Calculated properties

When cobalt substituting for nickel in half-Heusler YbNiSb (1 of 8 replaced) is calculated with r2SCAN (remark: doubtful), the substitution energy E_sub is 0.7 eV. When Re substituting for Nb (7-fold site) in Nb5Se4 (I4/m) (1 in 15) is calculated with r2SCAN, the substitution energy E_sub is 2.5 eV. We ran PET-OMAD-S (machine-learned potential) on antimony substituting for tin in Nb₃Mo₃SnGe (R3) (1 of 4 replaced) and found that its substitution energy E_sub is -0.3 eV. When Ag substituting for Mg in chalcopyrite MgSiP2 (I-42d) (1 in 10) is calculated with r2SCAN, the substitution energy E_sub is 2.3 eV. When O substituting for Cl (site 1 of 3) in CsCaMnCl6 (C2) (1 in 18) is calculated with r2SCAN, the substitution energy E_sub is 0.6 eV. We ran r2SCAN on Co substituting for Mg in Mg2PN3 (Cmc21) (1 in 12) and found that its substitution energy E_sub is 2.8 eV. When platinum substituting for palladium (6-fold site) in La₆Pd₁₃Zn₄ (Im3̄m) (1 of 26 replaced) is calculated with PBEsol, the substitution energy E_sub is -0.8 eV. We ran r²SCAN+D3(BJ)-ATM on tantalum substituting for titanium in TiV₅W₂ (I4/mmm) (1 of 4 replaced) and found that its substitution energy E_sub is -0.1 eV.